Computed values

[r²SCAN+rVV10 and r²SCAN] MgSe [R3m] (remark: signs depend on the cell's orientation): piezoelectric strain coefficient (d15) = -9.7 pC/N, piezoelectric strain coefficient (d22) = 1.3 pC/N, piezoelectric strain coefficient (d31) = -4.2 pC/N, piezoelectric strain coefficient (d33) = 8.7 pC/N
[r²SCAN+U and HSE06] MnHfTiO6 [P4_2nm] (remark: signs depend on the cell's orientation): piezoelectric strain coefficient (d15) = -0.8 pC/N, piezoelectric strain coefficient (d31) = 0.0 pC/N, piezoelectric strain coefficient (d33) = -0.5 pC/N
[r2SCAN] LaYCu2O2Se2 [P4mm] (remark: signs depend on the cell's orientation): piezoelectric strain coefficient (d15) = -33.7 pC/N, piezoelectric strain coefficient (d31) = -2.0 pC/N, piezoelectric strain coefficient (d33) = 2.5 pC/N
[r2SCAN] ordered Sc0.25Ga0.75N [Cm] (remark: signs depend on the cell's orientation): piezoelectric strain coefficient (d11) = -2.4 pC/N, piezoelectric strain coefficient (d12) = 1.3 pC/N, piezoelectric strain coefficient (d13) = 0.6 pC/N, piezoelectric strain coefficient (d15) = -8.1 pC/N, piezoelectric strain coefficient (d24) = 4.9 pC/N, piezoelectric strain coefficient (d26) = 2.5 pC/N